We ran rigid-ion Morse (force field) on Li2BaTiO4 [I-42m] and found that its V/N is 13.4 Å^3/atom. When NiHgF6 [R-3] is calculated with PET-OMat-S (machine-learned potential), the bulk modulus is 26 GPa.